Simulation summary

ZrTiN2(010) surface (space group Pmmn, no. 59), 8.8 Å thick | WC | work function 2.47 eV
KLiNb2Se4(11-20) surface (space group P-3m1, no. 164), 5.3 Å thick | PBEsol | work function 3.92 eV
ZrSnSe2S2, sheet | PBE | work function 5.85 eV
MoFe2B4(001) surface (space group Immm, no. 71), 12.5 Å thick | WC | work function 4.31 eV
CoCl2, Li substituting for Co in a sheet, 8.33% Li | PBEsol | work function 6.17 eV
FeNi2(001) surface (space group P2/m, no. 10), 6.0 Å thick | optB88-vdW | work function 4.88 eV
β-brass (CuZn) (space group Pm-3m), (110) surface, 10.5 Å film | PBE | work function 4.64 eV
NiH, (001) film, around 9 angstroms thick, outermost nickel swapped out for vanadium | LDA | work function 4.51 eV
Ta2NbC3 (space group Immm), (001) surface, 19.0 Å film | PBE | work function 4.15 eV
TiPBr (space group P3m1, no. 156), sheet, 5 layers thick | r2SCAN+D3(BJ)-ATM (remark: doubtful) | work function 4.14 eV
MoSi2-type TaNi2(110) surface, 9.0 Å thick | PBE | work function 4.67 eV
Ag, (10-10) film, around 10 angstroms thick, outermost silver swapped out for copper | PW91 | work function 4.50 eV